Calculated properties

GGA-PBEsol predicts that Ag$_{4}$Au$_{3}$ (No. 12) has a lowest zone-center optical phonon frequency (negative if imaginary) of 16.04 cm^-1.

PET-OMat-S (machine-learned potential) gives Zn$_{4}$Ag (No. 71) a lowest zone-center optical phonon frequency (negative if imaginary) of 63.00 cm^-1.